| Crystal | Symmetry | Functional | Hole effective mass (harmonic mean over directions) [m_0] |
|---|---|---|---|
| ordered Zn0.5Cd0.5Se | P3m1, #156 | PBE+SOC | 0.226 |